First-principles data

B11 ZrAg in P4/nmm; DFT-PBEsol; electronic density of states near the Fermi level (within about 0.4 eV): 0.549 states/eV per atom